Computed values

When an O atom (of a hydroxyl; neighbours Zn at 1.97 Å (which has 5 O), In at 2.13 Å (6 O); H at 0.984 Å; 0.98 Å from the defect) at interstitial H (charge +1; as a hydroxyl; nearest metals Zn at 2.3 Å, In at 2.6 Å, Ga at 2.6 Å, Zn at 2.7 Å and In at 3.0 Å) in a-InGaZnO₄ obtained at a quenching rate of 270 K ps⁻¹ is calculated with LAK ΔSCF on r²SCAN geometries (remark: a learned potential made the glass; without the cell's charged background, about 0.2 eV higher per unit of positive charge), the core-level O 1s binding-energy shift (relative to its element's mean in the defect-free film) is 0.46 eV.